DFT results

Compound & Case & Method & Remark & Initial-state O 1s core-level binding energy shift relative to the O average in the defect-free film [eV] & O 1s binding energy shift without final-state effects, relative to the same atom in the absence of the defect [eV] \\
\hline
a-InGaZnO4 (low density, 5.24 g/cc) & O atom (bonded to 1 In, 1 Ga and 1 Zn; 2.99 Å from the defect) at interstitial H (charge -1; as a hydroxyl; nearest metals Zn at 2.4 Å, Zn at 2.4 Å, Ga at 2.6 Å, In at 2.9 Å and In at 3.5 Å) & r2SCAN meta-GGA & not checked against measurements; a learned potential made the glass; it may ionize in a larger cell; metals trap two of the electrons, and in HSE06 such forms are almost never as stable as charge +1; without the cell's charged background, about 0.2 eV higher per unit of positive charge; with the core hole its sign may differ & -0.41 & -0.35 \\